HSE12 run on tetragonal K₂HgSiSe₄ in I4̄2m, keeping the K₂HgGeSe₄ lattice finished: calculated electronic band gap = 2.96 eV
PBEsol run on tetragonal CaInAlSe₄ in I4̄, (100) biaxial strain, ε = -2% finished: energy relative to the unstrained structure = 3.714 meV/atom, average in-plane stress (σxx + σyy)/2 (tensile > 0) = -1.087 GPa
SOGGA run on tetragonal ordered Hf₀.₅Zr₀.₅In₃ in P4/mmm (remark: doubtful: it includes the strain energy of another functional's geometry) finished: formation energy = -0.24 eV per atom
HSE06 run on tetragonal Ir₅CuAl₄ in P4/mmm, (001) biaxial strain, ε = -0.5% finished: calculated electronic band gap = 0.00 eV
MACE-MPA-0 (machine-learned potential) run on tetragonal Ti₂CrAg in P4/mmm (remark: doubtful: it relaxed to a cell whose proportions differ from the given one's by over 8%) finished: lowest Γ-point phonon frequency excluding acoustic modes (imaginary reported as negative) = 90.81 cm⁻¹
PET-OMat-S (machine-learned potential) run on Ta4Ru5Al in P4/mmm finished: mean atomic volume = 15.5 Å^3/atom
r²SCAN run on rhombohedral Pb₃GeS₃Se in R3m finished: hole effective mass (harmonic mean over directions) = 0.151 mₑ
r²SCAN run on orthorhombic Co₄RhNiAl₆ in Imm2, [001] axis strained uniaxially by -0.5% finished: magnetic moment per atom = 0.19 Bohr magnetons per atom
HSE06 run on tetragonal CuAuSn in I4/mmm, [100] axis strained uniaxially by +2.4% finished: calculated electronic band gap = 0.00 eV
r²SCAN run on Cu2B2S2TeSe in C2 finished: calculated min. direct gap = 1.560 eV
LDA run on Mo2Re2S5TeSe2 in Pm, +0.5% uniaxial strain along [100] finished: average DOS within approximately ±0.4 eV of the Fermi level = 0.437 states/eV per atom
LDA run on Ti5C4 in I4/m, on the lattice of Ti5N4 finished: average DOS within approximately ±0.2 eV of the Fermi level = 0.277 states/eV per atom
PBEsol run on Ni12AlP3 in P4/mmm finished: formation energy = -0.39 eV per atom
DD-RSH-CAM run on monoclinic ordered Sn₀.₅Ge₀.₅O in Pc, ε_biax = +1% in the (010) plane, all other strains zero finished: E_onset (α = 10 μm⁻¹) = 3.969 eV, reflectivity R(λ = 589 nm) = 17.18 %, refractive index n (λ = 589 nm) = 2.416, absorption index k at 589 nm = 0.000, refractive index n (λ = 193 nm) = 1.754, absorption index k at 193 nm = 1.206
AM05 run on tetragonal MgZrRuRh in P4/nmm finished: average DOS within approximately ±0.4 eV of the Fermi level = 0.461 states/eV per atom
SOGGA run on rhombohedral Lu₄AuCu₂Ga in R3̄m finished: mean atomic volume = 19.7 Å^3/atom